- LaNb2Ru3 intermetallic in P4/mmm, biaxial ε∥ = +2.4%, (100) plane: r²SCAN frequency of the lowest Γ-point optical mode (negative values denote imaginary frequencies) 54.73 cm-1
- YHf2Ir2 in Fmmm: rMS-RPBEl V/N 21.5 Å^3/atom
- η-AuSn4 in Ccce, -1.6% biaxial strain in the (010) plane: SevenNet-l3i5 (machine-learned potential) (remark: without LO-TO splitting) maximum zone-center phonon frequency (no LO-TO splitting) 117 cm-1
- Ta4N3 in I4/mmm, +1.6% uniaxial strain along [001]: r²SCAN (remark: without LO-TO splitting) maximum zone-center phonon frequency (no LO-TO splitting) 586 cm-1